DFT results

interstitial O atom beneath the Al3Ti(110) surface with Al termination, least strongly bound atom of the O adlayer (5.7 nm⁻², 4 per cell), lowest-energy site at a depth of up to 2.15 Å, other adatoms remaining on the surface by rev-vdW-DF2 => vertical position of O above the clean surface's outermost atoms -0.81 Å, shortest d(O–Al) 1.83 Å, shortest d(O–Ti) 2.02 Å, minimum separation between this O and the remaining O adatoms 2.71 Å, O Bader charge -1.70 e
one O atom in Ru(10-10) (substitutional site, top surface layer), oxygen relaxes away from the ideal site by rev-vdW-DF2 (remark: metastable, as the impurity lies lower away from the site) => vertical position of O above the clean surface's outermost atoms 0.98 Å, distance of O from the ideal lattice position 2.09 Å, shortest d(O–Ru) 1.86 Å, O Bader charge -0.77 e, largest atomic displacement in the host lattice 0.11 Å